* amorphous Ga0.8Hf0.2O1.37N0.15 on GaN: dielectric-dependent PBE0 (remark: a learned potential made the glass) computed insulator gap 4.507 eV
* a-B0.7Al0.3O1.5 on a monolayer WS2 substrate: dielectric-dependent PBE0 (remark: a learned potential made the glass; this method failed its lab check) computed insulator gap 9.244 eV
* amorphous SiO2 on InSb: dielectric-dependent PBE0 (remark: a learned potential made the glass; this method failed its lab check) computed insulator gap 9.830 eV
* a-Sc0.7Ga0.3O1.5 on a GaN substrate: dielectric-dependent PBE0 (remark: a learned potential made the glass) computed insulator gap 5.711 eV
* a-Sc0.9Ta0.1O1.6 on an InGaAs2 substrate: dielectric-dependent PBE0 (remark: a learned potential made the glass; this method failed its lab check) computed insulator gap 5.753 eV
* a-Sc2Ti2O7 on a GaN substrate: dielectric-dependent PBE0 (remark: a learned potential made the glass) computed insulator gap 5.085 eV
* amorphous SiZnO3 on InGaAs2: dielectric-dependent PBE0 (remark: a learned potential made the glass; this method failed its lab check) computed insulator gap 6.405 eV
* a-Y0.8Si0.2O1.6 on a monolayer WS2 substrate: dielectric-dependent PBE0 (remark: a learned potential made the glass; this method failed its lab check) computed insulator gap 6.271 eV
* a-Al0.8Lu0.2O1.5 on a Si substrate: dielectric-dependent PBE0 (remark: a learned potential made the glass; this method failed its lab check) computed insulator gap 6.896 eV
* a-Tm0.8Si0.2O1.37N0.15 on a 4H-SiC substrate: dielectric-dependent PBE0 (remark: a learned potential made the glass; 4f levels left out) computed insulator gap 5.124 eV
* a-Si0.8P0.2O2.1 on a monolayer MoSe2 substrate: dielectric-dependent PBE0 (remark: a learned potential made the glass; this method failed its lab check) computed insulator gap 9.227 eV
* a-Y0.7Sm0.3O1.5 on a GaAs substrate: dielectric-dependent PBE0 (remark: a learned potential made the glass; this method failed its lab check; 4f levels left out) computed insulator gap 5.576 eV